| compound | system | theory | remark | result |
|---|---|---|---|---|
| pristine TiN(100) | reaction Mo(MeCp)(CO)2(NO) → O* + C8H7MoNO2* (Mo(MeCp)(CO)2(NO) = dicarbonyl(methylcyclopentadienyl)(nitrosyl)molybdenum) at a full inhibitor layer of butanethiol (bound by BuSH → C4H9S* + ½ H2; 5.6 per nm²), less one molecule per cell,, in-plane cell area 1.78 nm² | r²SCAN+rVV10 | an unconfirmed saddle; the reference layer relaxed to a lower form | q$_{Bader}$ of the reacting Ti atom at the transition state 1.97 e; q$_{Bader}$ of the reacting N atom at the transition state -0.82 e; q$_{Bader}$ of the reacting O atom at the transition state -0.84 e |
| bare C54 TiSi$_2$(001) surface | reaction MoCp2H2 → C10H11Mo* + H* (by C-H scission, with further changes of bonds; MoCp2H2 = bis(cyclopentadienyl)dihydridomolybdenum), in-plane cell area 1.57 nm² | r²SCAN+rVV10 | the slab has a lower form | q$_{Bader}$ of the reacting Ti atom at the transition state 1.42 e; q$_{Bader}$ of the reacting C atom at the transition state -0.48 e; q$_{Bader}$ of the reacting H atom at the transition state -0.21 e |
| a-TiO$_2$ (4.1 OH/nm²) | reaction Hf(MeCp)2Me(OMe) → Hf(MeCp)2(OMe)* + Me* (Hf(MeCp)2Me(OMe) = methoxo(methyl)bis(methylcyclopentadienyl)hafnium), in-plane cell area 1.46 nm² | r²SCAN+rVV10 | one patch of a glass that a learned potential made; the saddle covers only part of the step | q$_{Bader}$ of the reacting Ti atom at the transition state 2.34 e; q$_{Bader}$ of the reacting O atom at the transition state -1.21 e; q$_{Bader}$ of the reacting Hf atom at the transition state 2.28 e; q$_{Bader}$ of the reacting C atom at the transition state -0.49 e |